Formula	Space group	Functional	Result
ScZn8	I4/mmm	r²SCAN	ε″ (interband, 0.5 eV) 55; ε″ (interband, 0.75 eV) 70; ε″ (interband, 1 eV) 81; ε″ (interband, 1.25 eV) 65; ε″ (interband, 1.5 eV) 52; ε″ (interband, 2 eV) 26
GdAgSe2 (gadolinium silver selenide)	I41md	HSE06	theoretical smallest direct band-gap energy Eg,dir 1.45 eV
Mg3Pd7P2	Cmmm	r²SCAN	Vzz(P) -3.82 ×10²¹ V/m²; asymmetry parameter η of the P EFG tensor 0.21
LaPt3Ga4 intermetallic	P4/mmm	r²SCAN	La 5d orbital occupancy per atom 2.0; occupied La 5d band centre relative to EF -2.75 eV; La 4f orbital occupancy per atom 0.2; occupied La 4f band centre relative to EF -2.04 eV; Pt 5d orbital occupancy per atom 9.0; occupied Pt 5d band centre relative to EF -3.74 eV
Ba2ZnSnTe5	Cmc21	r2SCAN+rVV10	Drude plasma energy ħΩ_p 2.13 eV; RMS Fermi velocity 5.33 ×10⁵ m/s; interconnect figure of merit ρλ 63.3 ×10⁻¹⁶ Ω m²; lowest plasma frequency ωp 0.27 eV; largest principal plasma frequency 2.66 eV; figure of merit ρλ along the optimal transport axis 41.3 ×10⁻¹⁶ Ω m²
CaIrPN	P4/nmm	r²SCAN	unscreened Drude plasma energy 3.16 eV; lowest unscreened intraband plasma energy over electric-field directions 2.28 eV; lowest-energy plasmon 1.05 eV; interband absorption edge 1.24 eV; spectral width of the transmission window above the plasmon 0.19 eV; solar absorptance at zero transmittance 69 %
C10H8BrN3O2	P-1	r2SCAN+SOC	hole-band spin splitting 0.00 meV; spin-splitting coefficient αVB 0.00 eV Å; energy separation of the spin-split conduction bands 0.00 meV; coefficient α of the linear-in-k spin splitting in the conduction band 0.00 eV Å
ScHf3Zr6 intermetallic	C2/m	r²SCAN	⟨V_Bader⟩(Sc) 13.4 Å^3; ⟨V_Bader⟩(Hf) 26.5 Å^3; ⟨V_Bader⟩(Zr) 22.9 Å^3
LiAc3Cr2O9 (lithium actinium chromium oxide)	C2	r2SCAN+U	G 94.5 GPa; Young's modulus 237 GPa; Poisson's coefficient ν 0.25; mass density 8.62 g/cm3; bulk modulus under hydrostatic loading 161 GPa; Ranganathan–Ostoja-Starzewski anisotropy index 0.09
Ta3V3Ir2 intermetallic	Pmm2	r²SCAN	V/N 15 A^3/atom
NbNiSi (niobium nickel silicide)	Pnma	r²SCAN	⟨V_Bader⟩(Nb) 13.7 Å^3; ⟨V_Bader⟩(Ni) 12.5 Å^3; ⟨V_Bader⟩(Si) 14.0 Å^3
Co4RhPt intermetallic	Cmcm	r²SCAN	V/N 12 A^3/atom
MnSn2F6 (manganese tin fluoride)	C2/c	r2SCAN+U shifted to the HSE06 gap	refractive index (589 nm, nearly ⊥ ab plane) 1.68; real part of the refractive index for E ∥ b at 589 nm 1.71; index of refraction at 589 nm along a principal axis tilted 4° from a 1.72
Ca2MgGeN	P4/mmm	r²SCAN	Drude plasma energy ħΩ_p 3.26 eV; RMS Fermi velocity 4.82 ×10⁵ m/s; interconnect figure of merit ρλ 24.4 ×10⁻¹⁶ Ω m²; lowest plasma frequency ωp 2.18 eV; largest principal plasma frequency 4.73 eV; figure of merit ρλ along the optimal transport axis 12.7 ×10⁻¹⁶ Ω m²
C6H18Cl2N2O2	P-1	r2SCAN+rVV10	G 6.8 GPa; Young's modulus 18.1 GPa; Poisson's coefficient ν 0.33; mass density 1.43 g/cm3; bulk modulus under hydrostatic loading 16.7 GPa; Ranganathan–Ostoja-Starzewski anisotropy index 1.9
Cu3SnBr2F6	C2/m	HSE06	maximum absolute site-projected moment within Cu spheres 0.84 μ_B